Simulation summary

Within r2SCAN, ErScO2Te (P21/m) is found to have a Te 5s orbital occupancy per atom of 1.7, an occupied Te 5s band center relative to the valence band maximum of -10.79 eV, a Te 5p orbital occupancy per atom of 4.8 and an occupied Te 5p band center relative to the valence band maximum of -2.20 eV.
PdAgCs₂Br₅ (No. 123) was studied in r²SCAN+rVV10, where its formation enthalpy equals -1.2 eV per atom.
Within r2SCAN, BiNiZr₂ (No. 11) is found to have a Zr 4d contribution to N(EF) in states per eV per Zr atom of 0.89, a Ni 3d contribution to N(EF) in states per eV per Ni atom of 0.53, a Bi 6s contribution to N(EF) in states per eV per Bi atom of 0.007 and a Bi 6p contribution to N(EF) in states per eV per Bi atom of 0.12.
Rh₂MgCaGe₂ (No. 164) was studied in r2SCAN, where its bulk elastic modulus equals 84 GPa.
SnMn₂AgCl₈ (No. 10) was studied in HSE06, where its largest magnitude of the magnetisation integrated over one Mn-centred atomic sphere equals 4.46 Bohr magnetons and its largest magnitude of the magnetisation integrated over one Sn-centred atomic sphere equals 0.23 Bohr magnetons.
SrAu6Al3 (P1) was studied in r2SCAN, where its unscreened plasma energy of the conduction electrons equals 3.98 eV, its lowest bare plasma energy over all polarisations equals 3.66 eV, its position of the lowest plasmon resonance equals 9.65 eV, its localized surface plasmon resonance quality factor −ε1/ε2 at 633 nm equals 0.59, its solar energy absorption of an opaque layer equals 31 % and its VLT (10 nm film) equals 25 %.
Within r²SCAN+rVV10, Pu₃CeRb₄S₈ (No. 166) is found to have a magnetic moment at the Ce site of 0.99 Bohr magnetons and a magnetic moment at the Pu site of 4.76 Bohr magnetons.
NbRuBa₂O₆ (No. 225) was studied in r2SCAN, where its mean Bader charge on barium atoms equals 1.58 e, its mean Bader charge on ruthenium atoms equals 1.60 e, its mean Bader charge on niobium atoms equals 2.72 e and its mean Bader charge on oxygen atoms equals -1.25 e.